{"formula": "Ho3Fe6Ni2Ga", "sg": "P63/mmc", "xc": "DFT-PBE", "volume [A^3/atom]": 15.2}